DFT results

monoclinic TlSbO2 (C2/c, #15) was studied in r²SCAN+rVV10, where its CBM effective mass equals 0.37 m0. orthorhombic KCoNp2S4 (Cmcm, #63) was studied in r²SCAN, where its CBM effective mass equals 1.00 m0. monoclinic MnGeS3 (P21/c, #14) was studied in r²SCAN+rVV10, where its CBM effective mass equals 3.20 m0. Within r²SCAN+rVV10, triclinic C30H28N4 (P-1, #2) is found to have a CBM effective mass of 2.40 m0. monoclinic YScPt2Sb2 (Pm, #6) was studied in r²SCAN, where its CBM effective mass equals 0.91 m0. Within r²SCAN+U, CsFe(SO4)2 (P-3) is found to have a CBM effective mass of 9.20 m0. Within r²SCAN+rVV10, triclinic Si2Te2I (P-1, #2) is found to have a CBM effective mass of 0.84 m0. Within r²SCAN+U+rVV10, CsWOBr4 (C2) is found to have a CBM effective mass of 3.20 m0. sodalite-type Ca4Al6O12S (I-43m, #217) was studied in r²SCAN, where its CBM effective mass equals 0.45 m0. Within r²SCAN, Na3Ag2HP4O14 (P-1) is found to have a CBM effective mass of 13.00 m0. Within r²SCAN+U+rVV10, tetragonal K2CrBr4 (P4/mmm, #123) is found to have a CBM effective mass of 7.60 m0. monoclinic Rb2TeI4Br2 (C2/m, #12) was studied in r²SCAN+rVV10, where its CBM effective mass equals 0.40 m0.